{"formula": "free-standing (100) slab of tetragonal (P42/nmc) HfO2 with 8 cation layers", "case": "3 O replaced with 3 NH per face per 37 Å² surface unit cell, indices based on a 3.6 × 3.6 × 5.2 Å unit cell", "xc": "one-shot HSE06 on r²SCAN+rVV10 orbitals and geometries", "remark": "not checked against measurements; it may have no barrier to the lower form; only metastable", "surface energy per unit area (mean of both faces, relative to the crystal and free NH3 and H2O at 0 K) [J m-2]": 2.62, "excess energy over the bulk monoclinic (P21/c) polymorph and free NH3 and H2O molecules at 0 K [meV per cation]": 906.5}
{"formula": "unsupported (100) nanosheet comprising 8 cationic layers of orthorhombic Pbcn-ZrO2", "case": "indices based on a 5.0 × 5.6 × 5.2 Å unit cell, bare surfaces", "xc": "r²SCAN on r²SCAN+rVV10 geometries", "remark": "not checked against measurements; the Pbcn crystal isn't quite a minimum; it may have no barrier to the lower form; only metastable", "surface energy per unit area (mean of both faces) [J m-2]": 1.94, "energy with respect to the bulk monoclinic (P21/c) phase [meV per cation]": 567.3, "unsigned vacuum potential jump ΔV_vac between opposite faces [eV]": 0.00}
{"formula": "NiAl", "sg": "Pm-3m", "case": "(5 -1 1) surface, unreconstructed, vicinal to Al-ended (100), third lowest-energy edge termination in PBEsol at midway chemical potentials, whose least coordinated atom is Al with 4 neighbours, with 1 more Al atom per period than the crystal and its terraces would have", "xc": "RPBE on rescaled PBEsol geometries", "remark": "not checked against measurements", "surface energy per unit area (chemical potentials midway between the pure elements' limits) [J m-2]": 2.24}
{"formula": "(100)-oriented freestanding β-Ga2O3 (C2/m) film 6 cation layers thick", "case": "surface cell repeated 2 by 1, nothing adsorbed, indexed using cell edges of 12.2, 3.0 and 5.8 Å", "xc": "r²SCAN on r²SCAN+rVV10 geometries", "remark": "not checked against measurements", "surface energy per unit area (mean of both faces) [J m-2]": 0.68, "energy relative to the bulk β (C2/m) phase [meV per cation]": 124.2, "unsigned vacuum potential jump ΔV_vac between opposite faces [eV]": 0.00}
{"formula": "unsupported 3-cation-layer (001) slab cleaved from ferroelectric o-Hf0.5Zr0.5O2 (Pca21)", "case": "c-axis polarization, alternating hafnium and zirconium planes, uptake of 2 H2O per face, negative face gaining 1 H⁺ from the positive face, both per 26 Å² cell", "xc": "HSE06 on r²SCAN+rVV10 geometries", "remark": "not checked against measurements", "surface energy per unit area (mean of both faces, relative to the crystal and free H2O at 0 K) [J m-2]": -0.10, "relative energy (references: bulk monoclinic P21/c and free H2O, 0 K) [meV per cation]": 9.6, "energy of the uncleaved crystal above the bulk monoclinic phase (space group P21/c) [meV per cation]": 67.1, "E_ads(H2O) per cell vs. the bare slab (negative = favourable) [eV]": -7.460}
{"formula": "(001)-cut slab of alpha-PbO2-type TiO2 (Pbcn) with 3 cationic layers and vacuum on both sides", "case": "indices based on a 4.5 × 5.5 × 4.9 Å unit cell, bare surfaces", "xc": "HSE06 on r²SCAN+rVV10 geometries", "remark": "not checked against measurements", "surface energy per unit area (mean of both faces) [J m-2]": 1.31, "unsigned vacuum potential jump ΔV_vac between opposite faces [eV]": 0.00}
{"formula": "dinickel silicide (Ni2Si)", "sg": "Pnma", "case": "(101) surface, outer planes as cut: Ni/Ni/Si/Ni at depths of 0.0/0.9/1.1/1.4 Å, axes: 5.0 × 3.7 × 7.0 Å", "xc": "r²SCAN+rVV10//rev-vdW-DF2", "remark": "not checked against measurements", "surface energy per unit area (at mid-range chemical potentials) [J m-2]": 2.81}